{"compound": "uncovered (111) face of copper", "system": "intact adsorbed OCH3, adsorption density 1.14 nm⁻²", "method": "r²SCAN on r²SCAN+rVV10 geometries", "surface work function in the presence of the adsorbate [eV]": 4.37}